Calculated properties

| Crystal | Case | Method | Remark | Result |
|---|---|---|---|---|
| h-BN-like AlN with 8.33% Fe substitution on the cation sublattice, layers constrained to be planar | relaxed lattice parameters and positions (zero stress), one Al44Fe4N48 SQS, no configurational averaging | r2SCAN+rVV10 | - | cell volume per cation 19.62 Å3; lattice parameter ratio c/a 1.259; net spin magnetic moment of the simulation cell, parallel initial spins 20 μB |
| polar o-Hf0.5Zr0.5O2 with 6.25% of the cations replaced by Al and 1.56% of the O sites left vacant as compensation | uniform switching through the tetragonal structure, (001) film, ε_biax = +1%, one quasirandom Hf15Zr15Al2O63 cell | r2SCAN+rVV10 | the tetragonal structure is distorted | volume per cation at the transition state 33.83 Å3; calculated electronic band gap (at the transition state) 4.00 eV |